Calculated properties

1. amorphous InGaZnO4 of low density (4.75 g/cm³), Ga atom (bonded to 4 O; 2.59 Å from the defect) at interstitial H (charge -1; as a hydroxyl; nearest metals Zn at 2.4 Å, Zn at 2.4 Å, Zn at 2.5 Å, Zn at 2.5 Å and Ga at 2.6 Å): HSE06 on r2SCAN geometries (remark: such values missed their lab check; a learned potential made the glass; it may ionize in a larger cell; metals trap two of the electrons, and in HSE06 such forms are almost never as stable as charge +1; the sign means little, as η is near 1) ⁷¹Ga quadrupolar coupling constant C_Q -10.2 MHz
2. a-InGaZnO (In:Ga:Zn = 2:2:1), Ga atom (bonded to 5 O; 2.65 Å from the defect) at interstitial H (charge +1; as a hydroxyl; nearest metals Ga at 2.2 Å, Ga at 2.5 Å, Ga at 2.7 Å, In at 2.8 Å and Ga at 3.3 Å): r2SCAN (remark: such values missed their lab check; a learned potential made the glass) ⁷¹Ga quadrupolar coupling constant C_Q -8.6 MHz, EFG asymmetry parameter η 0.48